Calculated properties

Task: estimate the DFT (r2SCAN) result for BaMg6Zn2 (space group P4/mmm).
Answer: ρλ along the worst axis 19.2 ×10⁻¹⁶ Ω m²

Q: What does r²SCAN+rVV10 give for BiSnTe2 (space group Cmcm)?
A: The ρλ along the worst axis is 21.2 ×10⁻¹⁶ Ω m².

Q: What does DFT (r2SCAN) give for AgZn6Ga8 (space group R-3)?
A: The ρλ along the worst axis is 12.1 ×10⁻¹⁶ Ω m².

Task: estimate the DFT (r2SCAN) result for ZrTi5Ir6 (space group Immm).
Answer: ρλ along the worst axis 21.4 ×10⁻¹⁶ Ω m²

Task: estimate the DFT (r2SCAN) result for Ni8P2S (space group C2/m).
Answer: ρλ along the worst axis 17.1 ×10⁻¹⁶ Ω m²

Q: What does DFT (r2SCAN) give for Y2PtB10 (space group Pbam)?
A: The ρλ along the worst axis is 38.0 ×10⁻¹⁶ Ω m².

Task: estimate the DFT (r2SCAN) result for LaCu11Ga (space group C2/m).
Answer: ρλ along the worst axis 20.6 ×10⁻¹⁶ Ω m²

Q: What does DFT (r2SCAN) give for HfZrNi (space group Fddd)?
A: The ρλ along the worst axis is 19.1 ×10⁻¹⁶ Ω m².

Task: estimate the DFT (r2SCAN) result for Ca2Zn3Ga4Sn (space group P-4m2).
Answer: ρλ along the worst axis 84.6 ×10⁻¹⁶ Ω m²

Q: What does DFT (r2SCAN) give for La6BiO12 (space group R-3)?
A: The ρλ along the worst axis is 235 ×10⁻¹⁶ Ω m² and the charge-current spin polarization Pj is -100 %.

Q: What does DFT (r2SCAN) give for Nb4Zn (space group Fmmm)?
A: The ρλ along the worst axis is 13.2 ×10⁻¹⁶ Ω m².

Q: What does DFT (r2SCAN) give for Ba2PtRhN2 (space group Pmmm)?
A: The ρλ along the worst axis is 115 ×10⁻¹⁶ Ω m².